DFT results

| formula | symmetry | functional | r2SCAN gap without SOC [eV] |
|---|---|---|---|
| Sr<sub>3</sub>Ga<sub>2</sub>HfO<sub>8</sub> | P-3m1 | r2SCAN | 4.21 |